First-principles data

| Formula | Space group | System | Functional | Remark | Result |
|---|---|---|---|---|---|
| Ga2AlCu3Te6 | P31m, No. 157 | - | PET-OMat-S (machine-learned potential) | - | transverse speed of sound in a polycrystal 1.836 km/s; elastic Debye temperature 200.7 K |
| Zn2HgSSe2 | I-4m2, No. 119 | neutral antisite Se on the S sublattice, 30-atom cell, μi = μi(pure element) | vdW-DF3-opt1 | doubtful: it includes the strain energy of another functional's geometry | formation energy 0.35 eV |
| CaIrPtSi2 | Cmme | Ag substituting for Ir, 1 in 6 | DFT (LDA) | - | density of states within about 0.4 eV of the Fermi level 0.369 states/eV per atom |
| In5Rh2 | C2/m, No. 12 | - | DFT-PBEsol | without LO-TO splitting | highest zone-center phonon 216 cm-1 |
| TiSn2Te2Se4 | C2/m, No. 12 | - | r2SCAN+rVV10 | - | density of states within about 0.4 eV of the Fermi level 0.525 states/eV per atom |
| Zn2CdSTe2 | P3m1, No. 156 | - | Stillinger-Weber (force field) | - | volume 27.2 Å³/atom |
| Mo3V | Fm-3m, No. 225 | - | PET-OMat-S (machine-learned potential) | - | lowest optical phonon at the zone centre (negative if imaginary) 214.9 cm⁻¹ |
| ordered Mg0.75Zn0.25Se0.125S0.625Te0.25 | Fmm2, No. 42 | - | DFT-PBEsol | - | formation energy -1.08 eV/atom |